Calculated properties

copper (space group Fm-3m, #225), solute Al on the (100) surface, stepped (9 -1 1) surface without reconstruction, 11.4 Å terraces, steps parallel to [011], one step-edge Cu replaced by Al every 7.6 Å along the step | DFT (PBEsol) (remark: converged only to about 0.04 eV) | change in the work function from the clean surface's -0.03 eV